Computed values

Formula & Space group & Method & Remark & Formation energy [eV/atom] \\
\hline
Cl1 F1 I1 Y1 & R3m & SevenNet-l3i5+D3(BJ) (machine-learned potential) & - & -2.75 \\
Al3 Fe1 Pd2 & P3̄m1 & DFT-PBEsol & not the ground state & -0.67 \\
Fe1 Ga1 Mn1 Ni1 & F4̄3m & DFT (LDA) & - & -0.18 \\
Al1 Li2 Pd1 & F4̄3m & DFT-PBEsol & - & -0.51 \\
Ge3SeTe2 & P3m1 & PET-OMat-S (machine-learned potential) & - & -0.13 \\
Br4 Hf1 I2 Rb2 & C2/m & rSCAN & - & -1.83 \\
In4GaN5 & R-3m & DFT-r2SCAN & - & 0.06 \\
Al3 As3 S2 Se1 Si3 & P31m & PBEsol+D3(BJ) & - & -0.41 \\
As4 Ir4 Se3 Te1 & R3 & DFT (LDA) & doubtful: it includes the strain energy of another functional's geometry & -0.50 \\
Cs2SrMnI5Br & I4mm & DFT-HSE06 & - & -1.65 \\
K3RbCdAs2 & R3m & SevenNet-0 (machine-learned potential) & - & -0.42 \\
Hf3CN2 & P-62m & r2SCAN+D3(BJ)-ATM & - & -1.15 \\
Lu2PdZnO6 & R-3 & DFT-PBEsol & - & -2.16 \\
Al1 Ca1 Ga1 La1 Si2 & C2/m & DFT-HSE06 & - & -0.58 \\
LaAl2Si2 & P-3m1 & DFT-PBEsol & - & -0.43 \\
Ag1 As2 Sb1 & I4̄2d & MACE-MPA-0 (machine-learned potential) & - & 0.11 \\
La2RuSe & P4/mmm & DFT-HSE06 & - & -1.07 \\
Sn1 Ti2 & I4/mmm & optB88-vdW & - & -0.31 \\
Au4 Ba1 In1 Zn1 & I4̄m2 & DFT-r2SCAN & - & -0.46 \\
stannite ZnAg₂SnTe₄ & - & r2SCAN+rVV10 & - & -0.21 \\
Al1 Au2 Zr1 & P4/mmm & SevenNet-l3i5 (machine-learned potential) & - & -0.49 \\
Al1 Co3 Ni2 & P3m1 & DFT-PBEsol & - & -0.07 \\
In2Ga3BAs6 & Pmm2 & r2SCAN+SOC & - & -0.23 \\
Hg1 Te3 Zn2 & I2₁2₁2₁ & rVV10 & doubtful: it includes the strain energy of another functional's geometry & -0.18 \\